Computed values

Mn_Al defect at the Σ9 (221)[1-10] symmetric tilt GB in CsCl-type RuAl, with 3.75 solute atoms per square nanometre by DFT (LDA) (remark: the solute's site lies off the boundary plane) => Mn impurity moment 2.62 μB
m-zirconium oxide, H-Nb pair (H_i–Nb_Zr), most stable configuration of each charge state by DFT-HSE06 (remark: not checked against measurements) => P_min (q = 0), lowest principal value of the elastic dipole tensor Pij (P > 0 for expansion) -5.7 eV, intermediate principal elastic dipole component, charge 0 (sign convention: positive = expansive) -2.3 eV, maximum eigenvalue of the elastic dipole tensor Pij for q = 0 (positive = expansive) -0.3 eV
hydroxylated monoclinic HfO2(001), with 7.6 bridging OH per nm², reaction O-H* + (O)2GaMe* → (O)3Ga* + CH4 (later ligand exchange; following O-H* + GaMe3 → O-GaMe2* + CH4 and then O-H* + O-GaMe2* → (O)2GaMe* + CH4; the grafted Ga is bonded to three O of the surface), 1.06 nm² cell by transition-state theory on HSE06-D3(BJ)//r2SCAN+rVV10 (remark: r2SCAN+rVV10 missed its lab check on barriers; a higher saddle may lie on the way; may be largely strain) => log10 of the first-order rate constant for barrier crossing in 1/s at 100 °C -18.5, log10 of the first-order rate constant for barrier crossing in 1/s at 200 °C -11.9, log10 of the first-order rate constant for barrier crossing in 1/s at 300 °C -7.6, log10 of the first-order rate constant for barrier crossing in 1/s at 400 °C -4.5
TiTaN2 [I41/amd, No. 141], V_Ta–O complex by RPBE on rescaled r2SCAN geometries (remark: not checked against measurements; the real crystal is probably full of vacancies, unlike this ideal one; the lone vacancy reconstructs, with one Ti atom moved from its own site to a site of Ta) => base-10 logarithm of the number of vacancies per host atom needed to bind half of the oxygen atoms at 100 °C -13.2, base-10 logarithm of the number of vacancies per host atom needed to bind half of the oxygen atoms at 400 °C -7.5, base-10 logarithm of the number of vacancies per host atom needed to bind half of the oxygen atoms at 800 °C -4.8